Crystal  Symmetry  Case  Theory  Remark  Result  observed
Ruddlesden-Popper Sr2TiO4  I4/mmm  -  G0W0@r2SCAN  or more  electron effective mass m* from one-shot GW along the axis of largest mass 50 m_e  -
NaNbO3 (sodium niobium oxide)  Pc  -  PBEsol  -  bulk modulus K 106 GPa  NaNbO3 (Pbcm): bulk modulus 157.5 GPa (298 K)
Ge7Se  P2/m  (101) surface  r²SCAN  -  surface energy 0.84 J m-2  -
(01-12)-oriented delafossite silver gallium oxide surface  R-3m  -  r²SCAN  -  surface energy 0.82 J m-2  -